{"formula": "Zn diffusion along the coincidence interface of Ru(0001) with O-terminated α-quartz SiO2(0001)", "case": "13:4 surface unit cells, twist angle 13.9°, in-plane strain in SiO2 of -0.9% and -0.9%", "xc": "r²SCAN", "remark": "this method missed its lab check; an idealized interface; metastable, as the host can rebuild around the defect", "ΔE_int for Zn (interstitial or interstitialcy, relative to the most stable Zn state there) [eV]": 0.00}